Calculated properties

Ba2Au3Sn (Imm2) | r2SCAN meta-GGA | Ba 5p electron count per atom (filled states): 6.0 | mean energy of the filled barium 5p states measured from the Fermi level: -13.93 eV | Au 5d electron count per atom (filled states): 9.8 | mean energy of the filled gold 5d states measured from the Fermi level: -4.44 eV | Sn 5s electron count per atom (filled states): 1.7 | mean energy of the filled tin 5s states measured from the Fermi level: -7.21 eV
VMo2Al (Ama2) | r2SCAN meta-GGA | reflection dip wavelength λ_dip: 400 nm | reflectance at the local minimum of the reflection spectrum: 56 %
TaVB3 (Cmcm) | r2SCAN meta-GGA | electronic density of states at the Fermi level N(EF): 0.35 per eV per atom
Mg2NiSi2 (C2/m) | r2SCAN meta-GGA | Vzz(Ni): 2.29 ×10²¹ V/m² | asymmetry parameter η of the Ni EFG tensor: 0.56 | magnitude of the Ni quadrupole coupling constant: 8.98 MHz | highest pure quadrupole resonance frequency of nickel: 4.72 MHz